Compound	Symmetry	Method	Conduction-band effective mass [mₑ]
AgLi7O4	P-43m	PBEsol	0.57
PtZr2S4Se2	P3m1	r2SCAN+D3(BJ)	0.57